PtZnGa8 (C222), (010) face, thickness t = 11.5 Å by DFT (PBE) => surface formation energy 0.59 J m⁻²
rutile (titanium dioxide), (110) face, thickness t = 9.7 Å by DFT (PBEsol) => surface formation energy 0.87 J m⁻²; vs lab value: TiO2 (rutile, P42/mnm): mean surface energy = 2.2 J/m² (surface enthalpy)
Ga3P2Sb (Imm2), (010) face, thickness t = 6.1 Å by r2SCAN+rVV10 (remark: doubtful: it includes the strain energy of another functional's geometry) => surface formation energy 1.01 J m⁻²
zincblende cadmium sulfide (F-43m), (110) face, thickness t = 16.7 Å by r2SCAN meta-GGA (remark: doubtful: it includes the strain energy of another functional's geometry) => surface formation energy 0.46 J m⁻²
Ca2Si2As3Br3 (Cm), (010) surface, 4.1 Å film by PET-OMAD-S (machine-learned potential) => surface formation energy 0.28 J m⁻²
Li3Al2GaO6 (C2/m), (010) face, thickness t = 12.8 Å by PET-OMat-S+D3(BJ) (machine-learned potential) => surface formation energy 2.41 J m⁻²
Sc2Pb (P6_3/mmc), (10-10) face, thickness t = 13.3 Å by DFT (PBE) => surface formation energy 0.99 J m⁻²
CoAs (Pnma), (001) surface, 8.8 Å film by MACE-MPA-0 (machine-learned potential) => surface formation energy 1.12 J m⁻²
PtNi2 (P-3m1), (10-11) face, thickness t = 8.5 Å by DFT (PBE) (remark: doubtful: it includes the strain energy of another functional's geometry) => surface formation energy 2.37 J m⁻²
GeSi3C3Sn (P3m1), (11-20) face, thickness t = 8.5 Å by r2SCAN meta-GGA (remark: doubtful: it includes the strain energy of another functional's geometry) => surface formation energy 1.08 J m⁻²
HfMoCN (P3m1), (11-20) face, thickness t = 8.9 Å by r2SCAN meta-GGA => surface formation energy 2.78 J m⁻²
CuPt-ordered Ga0.5Al0.5As (R3m), (11-20) face, thickness t = 8.0 Å by DFT (PBEsol) => surface formation energy 0.75 J m⁻²
PdTeSe (C2/m), (001) face, thickness t = 11.5 Å by DFT (PBE) => surface formation energy 0.36 J m⁻²
LiZn (Pm-3m), (110) face, thickness t = 4.3 Å by PBE+D3(BJ) (remark: doubtful: it includes the strain energy of another functional's geometry) => surface formation energy 0.96 J m⁻²
TaP (tantalum phosphide) (I4_1md), (110) face, thickness t = 7.0 Å by DFT (PBE) (remark: doubtful: it includes the strain energy of another functional's geometry) => surface formation energy 2.29 J m⁻²
Pt2Mo-type VNi2 (Immm), (001) face, thickness t = 11.3 Å by DFT (PBEsol) => surface formation energy 3.05 J m⁻²